Simulation summary

| Formula | Space group | Case | Theory | Result | experiment |
|---|---|---|---|---|---|
| orthorhombic Ni₄B₂P | Pnma | - | LDA | density 7.68 g/cm³; energy above competing phases 79 meV/atom; states at Fermi level 0.48 per eV per atom | - |
| Mg5HfNb5O18(BO3) | Cc | no spin | r2SCANh | density 4.26 g/cm³ | - |
| rhombohedral Cu₇Sn₆ | R32 | - | r²SCAN | density 8.30 g/cm³; energy above competing phases 19 meV/atom; cohesive energy 3.58 eV/atom; states at Fermi level 0.30 per eV per atom | - |
| MgNiGa | P4/nmm | - | GGA-PBEsol | density 5.40 g/cm³; energy above competing phases 108 meV/atom; states at Fermi level 0.63 per eV per atom | - |
| GeTa2Te4 | P21/c | - | r2SCAN+rVV10 | density 8.47 g/cm³; energy above competing phases -61 meV/atom; cohesive energy 4.82 eV/atom | - |
| WSi2N4 | R3m | - | r2SCAN+rVV10 | density 6.81 g/cm³; energy above competing phases 29 meV/atom; cohesive energy 6.46 eV/atom | - |
| triclinic Na₂Si₂₅C₂₄H₁₅I | P1 | - | r²SCAN | density 2.36 g/cm³; energy above competing phases 42 meV/atom; cohesive energy 5.30 eV/atom | - |
| CuSi2P3 | Imm2 | - | r²SCAN | density 3.30 g/cm³; energy above competing phases 5 meV/atom; cohesive energy 4.17 eV/atom | - |
| rhombohedral Cs₄NaSnWO₃F₉ | R3m | - | r²SCAN | density 4.86 g/cm³; energy above competing phases 4 meV/atom; cohesive energy 4.52 eV/atom | - |
| monoclinic Hf₄TlC₃Bi | P2₁/m | - | GGA-PBEsol | density 12.91 g/cm³; energy above competing phases 45 meV/atom; states at Fermi level 0.33 per eV per atom | - |
| rhombohedral Ba₂Mg₄Ni₆Cu₃ | R-3m | - | r²SCAN | density 5.58 g/cm³; energy above competing phases 74 meV/atom; cohesive energy 3.42 eV/atom; states at Fermi level 0.74 per eV per atom | - |
| orthorhombic lithium metavanadate | Pca2₁ | - | r2SCAN+U | density 3.00 g/cm³; energy above competing phases -4 meV/atom | LiVO3 (monoclinic, C2/c): density 3.0005 g/cm³ |
| tetragonal NdCo₄B₄ | P4₂/n | - | r²SCAN | density 7.54 g/cm³; energy above competing phases -5 meV/atom; states at Fermi level 0.42 per eV per atom | - |
| monoclinic Sc₅Ti₄N₇ | C2/m | - | r²SCAN | density 4.45 g/cm³; energy above competing phases 36 meV/atom; cohesive energy 6.40 eV/atom; states at Fermi level 0.40 per eV per atom | - |
| trigonal Ni₅MnO₆ | P3₁12 | - | r2SCAN+U | density 6.53 g/cm³; energy above competing phases 8 meV/atom | - |
| trigonal Pd₂PtAl₆ | P3m1 | - | r²SCAN | density 6.17 g/cm³; energy above competing phases 74 meV/atom; cohesive energy 4.64 eV/atom; states at Fermi level 0.29 per eV per atom | - |
| triclinic Be₁₅In₂Ge₁₅N₃₂ | P1 | - | r2SCANh | density 5.20 g/cm³; energy above competing phases 47 meV/atom | - |
| Na2LiSi3B3 | P63/mcm | - | r²SCAN | density 2.05 g/cm³; energy above competing phases 100 meV/atom; cohesive energy 4.09 eV/atom; states at Fermi level 0.08 per eV per atom | - |
| orthorhombic PmBO₃ | Pnma | - | r²SCAN | density 5.90 g/cm³; energy above competing phases -75 meV/atom | - |
| Ti4SnO10 | P-1 | - | r²SCAN | density 4.83 g/cm³; energy above competing phases 30 meV/atom; cohesive energy 6.36 eV/atom | - |
| hexagonal Al₇C₃N₃ | P6₃mc | - | r²SCAN | density 3.09 g/cm³; cohesive energy 5.60 eV/atom | density 3.102 g/cm³ (X-ray density, X-ray diffraction) |
| rhombohedral Ti₄Ge₂N₃ | R-3m | - | r²SCAN | density 5.86 g/cm³; energy above competing phases 69 meV/atom; cohesive energy 5.92 eV/atom; states at Fermi level 0.45 per eV per atom | - |
| tetragonal K₂Pt | I4/mcm | - | r2SCAN+rVV10 | density 4.88 g/cm³; energy above competing phases 172 meV/atom; cohesive energy 2.62 eV/atom; states at Fermi level 0.44 per eV per atom | - |
| trigonal As₂Te | P-3m1 | - | r2SCAN+rVV10 | density 6.16 g/cm³; energy above competing phases 51 meV/atom; cohesive energy 2.83 eV/atom; states at Fermi level 0.05 per eV per atom | - |